Simulation summary

Calculations on the (110) surface of Hf3TiC4 (space group P4/mmm) (6.8-Å-thick slab) with PBEsol yield a work function Φ of 4.1 eV.
With r2SCAN, we obtain for a neutral silicon vacancy (site 8 of 8) in Sn3Si4 (space group Cm) (42-atom supercell) an average outward displacement of the defect's nearest neighbors of -0.463 Å and a largest host-atom relaxation distance of 2.077 Å.
With PBEsol, we obtain for the (100) surface of NaCuSe (space group P4/nmm) (4.0-Å-thick slab) a specific surface energy of 0.4 J m⁻².
With PBEsol, we obtain for MgCd2ZnSe4 (space group I-4) a hole effective mass (harmonic mean over directions) of 0.256 mₑ, a G_H of 17.74 GPa, an aggregate Young's modulus Y (VRH) of 47.92 GPa, an elastic constant C11 of 67.39 GPa, an elastic constant C12 of 46.65 GPa and an elastic constant C13 of 46.50 GPa.
Calculations on Mg6Te5Se (space group P31m) with MACE-MPA-0 (machine-learned potential) yield an atomic volume of 33 A^3/atom.
With PBE, we obtain for a gold dopant on a lead site in galena (lead sulfide) (Au doping level: 25%) a length of lattice vector a of 6.005 Å, an average of the 6 shortest interatomic distances from the doping site of 2.953 Å and a volume change per atom of -0.392 %.
Calculations on the (11-20) surface of YLuSe2F2 (space group R-3m) (4.0-Å-thick slab) with PBE yield a valence band maximum below the vacuum level of 6.3 eV.
With PBEsol, we obtain for Ni3CuAl4 (space group R-3m) a ΔE_f of -0.6 eV atom⁻¹.
With LDA, we obtain for the (11-20) surface of GeSiC2 (space group R3m) (H-terminated 9.5 Å slab) a valence band maximum below the vacuum level of 4.9 eV.
With PBE, we obtain for Hf3CN2 (space group P-3m1) an atomic volume of 12 A^3/atom.
With BLYP, we obtain for the (100) surface of orthorhombic ruthenium diboride (8.6-Å-thick slab) (remark: doubtful: it includes the strain energy of another functional's geometry) a specific surface energy of 1.9 J m⁻².
With PBEsol, we obtain for CrRuCuIn (space group P4mm) (remark: not the ground state) a net magnetic moment μ of 0.8 Bohr magnetons per atom.
Calculations on a neutral Si-on-Co antisite in CoNiSi4 (space group R-3m) (24-atom cell, from the pure elements) with PBEsol yield a defect formation enthalpy ΔH_f of 3.7 eV.
With PBE+D3(BJ), we obtain for the (11-20) surface of InGaAlAs3 (space group P3m1) (4.1 Å film) a valence band maximum below the vacuum level of 5.3 eV.
Calculations on P substituting for Te in cinnabar CdTe (space group P3121) (1 in 12) with PET-OMat-S (machine-learned potential) yield a substitution energy E_sub of 1.1 eV.
Calculations on a neutral Cu interstitial in diamond cubic Si (space group Fd-3m) (32-atom cell) with HSE06 (remark: doubtful) yield a net magnetic moment of the simulation cell (spin only) of 0.494 Bohr magnetons and a maximum site-projected spin moment of 0.005 Bohr magnetons.